PET-OMat-S (machine-learned potential) gives Co$_4$Ge$_4$LuSr (space group Cmmm) a volume of 16.4 Å³ per atom.

HSE12+SOC gives Ga$_3$InPSb$_3$ (space group P3m1) a computed band gap of 0.27 eV.

EAM (force field) gives AgMo$_6$Pt (space group Pm$\bar{3}$) a volume of 16.3 Å³ per atom.

GGA-PBEsol predicts that Ge$_3$Nb$_4$SiTa$_4$ (space group Amm2) has an energy of formation of -0.40 eV per atom.